a-InGaZnO₄ with interstitial O; HSE06 (relaxed in HSE06) (remark: a learned potential made the glass; not checked against measurements, and a related check on crystals missed); standard deviation of the (0/-2) charge transition level over sites 0.21 eV; standard deviation of the (0/-1) charge transition level over sites 0.38 eV; standard deviation of the (-1/-2) charge transition level over sites 0.23 eV; site-to-site standard deviation of the charge transition level ε(0/-2) relative to the VBM 0.26 eV; site-to-site standard deviation of the charge transition level ε(0/-1) relative to the VBM 0.40 eV; site-to-site standard deviation of the charge transition level ε(-1/-2) relative to the VBM 0.29 eV
single Cl-for-O substitution in an amorphous oxide with cation composition In:Ga:Zn = 2:3:1; HISS (remark: a learned potential made the glass; not checked against measurements; some of its traps are shallow in r2SCAN, and may ionise in a larger cell); standard deviation of the (+1/-1) charge transition level over sites 0.45 eV